DFT results

We ran ωB97M-V/SMD//B3LYP-D4 with no outer waters on aqueous-phase [Se(OH)3]+ (trigonal pyramid, spin singlet) and found that its intrinsic atomic orbital (IAO) charge of the Se atom is 1.90 e, its average net charge per OH⁻ ligand from IAO population analysis is -0.30 e and its max q_IAO(H) is 0.450 e.